Computed values

Zr4Ir3Pt (space group Pm, #6) was studied in r2SCAN, where its colour CIELAB (L*) equals 76, its colour CIELAB (a*) equals 0.00, its colour CIELAB (b*) equals -2 and its colour CIELAB (C*) equals 2.